DFT results

tetragonal AgAu6Ge in P4/mmm by r2SCAN meta-GGA => electrons per atom (filled shells, Ge 4p) 2.8, band centre from the Fermi level (filled shells, Ge 4p) -4.07 eV
orthorhombic K4BiH in Cmcm by r²SCAN+rVV10 => electrons per atom (filled shells, H 1s) 1.6, band centre from the valence band top (filled shells, H 1s) -2.65 eV
tetragonal Nb5VIr2 in P-4m2 by r2SCAN meta-GGA => electrons per atom (filled shells, Nb 4d) 4.2, band centre from the Fermi level (filled shells, Nb 4d) -2.51 eV, electrons per atom (filled shells, V 3d) 3.8, band centre from the Fermi level (filled shells, V 3d) -1.73 eV, electrons per atom (filled shells, Ir 5d) 7.8, band centre from the Fermi level (filled shells, Ir 5d) -3.65 eV
orthorhombic SrCaPdAu in Amm2 by r2SCAN meta-GGA => electrons per atom (filled shells, Pd 4d) 9.7, band centre from the Fermi level (filled shells, Pd 4d) -2.55 eV, electrons per atom (filled shells, Au 5d) 9.8, band centre from the Fermi level (filled shells, Au 5d) -4.87 eV
monoclinic SrLaCoMnO6 in Cm by r²SCAN+U => electrons per atom (filled shells, La 5d) 1.1, band centre from the valence band top (filled shells, La 5d) -2.85 eV, electrons per atom (filled shells, La 4f) 0.2, band centre from the valence band top (filled shells, La 4f) -1.90 eV, electrons per atom (filled shells, Co 3d) 6.8, band centre from the valence band top (filled shells, Co 3d) -5.00 eV
orthorhombic In4GaBi2 in Cmmm by r²SCAN+rVV10 => electrons per atom (filled shells, Bi 6s) 1.8, band centre from the Fermi level (filled shells, Bi 6s) -10.58 eV, electrons per atom (filled shells, Bi 6p) 3.0, band centre from the Fermi level (filled shells, Bi 6p) -2.66 eV
orthorhombic UNiGe in Pnma by r2SCAN meta-GGA => electrons per atom (filled shells, U 6d) 2.8, band centre from the Fermi level (filled shells, U 6d) -3.15 eV, electrons per atom (filled shells, U 5f) 2.9, band centre from the Fermi level (filled shells, U 5f) -0.88 eV, electrons per atom (filled shells, Ni 3d) 8.8, band centre from the Fermi level (filled shells, Ni 3d) -2.26 eV
hexagonal Y3FeIn2Al3 in P-62m by r2SCAN meta-GGA => electrons per atom (filled shells, In 5p) 2.4, band centre from the Fermi level (filled shells, In 5p) -2.23 eV, electrons per atom (filled shells, Al 3p) 2.3, band centre from the Fermi level (filled shells, Al 3p) -2.91 eV
trigonal NaLi2YBi2 in P-3m1 by r2SCAN meta-GGA => electrons per atom (filled shells, Y 4d) 1.9, electrons per atom (filled shells, Bi 6s) 1.7, band centre from the valence band top (filled shells, Bi 6s) -11.10 eV, electrons per atom (filled shells, Bi 6p) 4.4, band centre from the valence band top (filled shells, Bi 6p) -2.58 eV
rhombohedral Ag6MgF12 in R-3 by r2SCAN meta-GGA => electrons per atom (filled shells, Ag 4d) 9.5, band centre from the Fermi level (filled shells, Ag 4d) -2.30 eV, electrons per atom (filled shells, F 2p) 5.7, band centre from the Fermi level (filled shells, F 2p) -3.94 eV
monoclinic La4CuAl in P2_1/m by r2SCAN meta-GGA => electrons per atom (filled shells, La 5d) 2.4, band centre from the Fermi level (filled shells, La 5d) -1.28 eV, electrons per atom (filled shells, La 4f) 0.1, band centre from the Fermi level (filled shells, La 4f) -0.98 eV, electrons per atom (filled shells, Cu 3d) 9.6, band centre from the Fermi level (filled shells, Cu 3d) -3.13 eV
double perovskite Sr2LuRuO6 by r2SCAN meta-GGA => electrons per atom (filled shells, Lu 5d) 1.3, band centre from the valence band top (filled shells, Lu 5d) -3.15 eV, electrons per atom (filled shells, Lu 4f) 14, band centre from the valence band top (filled shells, Lu 4f) -2.12 eV, electrons per atom (filled shells, Ru 4d) 5.5, band centre from the valence band top (filled shells, Ru 4d) -4.20 eV
cubic Rb2NaCmBr6 in Fm-3m by r²SCAN+rVV10 => electrons per atom (filled shells, Rb 4p) 6.0, band centre from the valence band top (filled shells, Rb 4p) -9.70 eV, electrons per atom (filled shells, Cm 6d) 1.9, electrons per atom (filled shells, Cm 5f) 7.1, band centre from the valence band top (filled shells, Cm 5f) -1.55 eV, electrons per atom (filled shells, Br 4p) 5.5
monoclinic C12H26O2 in P2_1/c by r²SCAN+rVV10 => electrons per atom (filled shells, C 2p) 3.1, band centre from the valence band top (filled shells, C 2p) -3.78 eV, electrons per atom (filled shells, H 1s) 0.7, band centre from the valence band top (filled shells, H 1s) -4.17 eV, electrons per atom (filled shells, O 2p) 4.8, band centre from the valence band top (filled shells, O 2p) -3.16 eV
cubic NaEuB12 in Fm-3m by r2SCAN meta-GGA => electrons per atom (filled shells, Eu 5d) 1.3, band centre from the Fermi level (filled shells, Eu 5d) -4.73 eV, electrons per atom (filled shells, Eu 4f) 6.6, band centre from the Fermi level (filled shells, Eu 4f) -0.67 eV, electrons per atom (filled shells, B 2p) 2.4, band centre from the Fermi level (filled shells, B 2p) -4.06 eV
orthorhombic AcRh2Al5 in Immm by r2SCAN meta-GGA => electrons per atom (filled shells, Ac 6d) 2.2, band centre from the Fermi level (filled shells, Ac 6d) -2.54 eV, electrons per atom (filled shells, Ac 5f) 0.4, band centre from the Fermi level (filled shells, Ac 5f) -2.74 eV, electrons per atom (filled shells, Rh 4d) 8.5, band centre from the Fermi level (filled shells, Rh 4d) -3.04 eV
Pd2PtAgAu4 in P4/mmm by r2SCAN meta-GGA => electrons per atom (filled shells, Pd 4d) 9.4, band centre from the Fermi level (filled shells, Pd 4d) -2.11 eV, electrons per atom (filled shells, Pt 5d) 9.2, band centre from the Fermi level (filled shells, Pt 5d) -2.31 eV, electrons per atom (filled shells, Ag 4d) 9.9, band centre from the Fermi level (filled shells, Ag 4d) -4.30 eV
akimotoite (MgSiO3) in R-3 by r2SCAN meta-GGA => electrons per atom (filled shells, Si 3p) 0.9, band centre from the valence band top (filled shells, Si 3p) -4.47 eV, electrons per atom (filled shells, O 2p) 5.2, band centre from the valence band top (filled shells, O 2p) -2.46 eV
monoclinic Rb2Cu3InF12 in C2/m by r2SCAN meta-GGA => electrons per atom (filled shells, In 5p) 0.5, band centre from the Fermi level (filled shells, In 5p) -5.19 eV, electrons per atom (filled shells, F 2p) 5.7, band centre from the Fermi level (filled shells, F 2p) -4.31 eV
orthorhombic Zr6C2O in Pnnm by r2SCAN meta-GGA => electrons per atom (filled shells, Zr 4d) 2.9, band centre from the Fermi level (filled shells, Zr 4d) -1.94 eV, electrons per atom (filled shells, C 2p) 3.3, band centre from the Fermi level (filled shells, C 2p) -3.27 eV, electrons per atom (filled shells, O 2p) 4.8, band centre from the Fermi level (filled shells, O 2p) -6.88 eV
SrAl2Sn2 in I4/mmm by r2SCAN meta-GGA => electrons per atom (filled shells, Al 3p) 2.3, band centre from the Fermi level (filled shells, Al 3p) -3.49 eV, electrons per atom (filled shells, Sn 5s) 1.5, band centre from the Fermi level (filled shells, Sn 5s) -7.26 eV, electrons per atom (filled shells, Sn 5p) 2.9, band centre from the Fermi level (filled shells, Sn 5p) -3.01 eV
double perovskite Sr2LuIrO6 by r2SCAN meta-GGA => electrons per atom (filled shells, O 2p) 5.0, band centre from the Fermi level (filled shells, O 2p) -3.73 eV
rhombohedral Ba6NiPtAu2 in R3 by r2SCAN meta-GGA => electrons per atom (filled shells, Ba 5p) 6.0, band centre from the Fermi level (filled shells, Ba 5p) -14.16 eV, electrons per atom (filled shells, Ni 3d) 9.2, band centre from the Fermi level (filled shells, Ni 3d) -1.15 eV, electrons per atom (filled shells, Pt 5d) 9.5, band centre from the Fermi level (filled shells, Pt 5d) -2.81 eV
Ti5MoIr4 in P4/mmm by r2SCAN meta-GGA => electrons per atom (filled shells, Ti 3d) 2.8, band centre from the Fermi level (filled shells, Ti 3d) -2.84 eV, electrons per atom (filled shells, Mo 4d) 5.5, band centre from the Fermi level (filled shells, Mo 4d) -1.92 eV, electrons per atom (filled shells, Ir 5d) 8.0, band centre from the Fermi level (filled shells, Ir 5d) -3.89 eV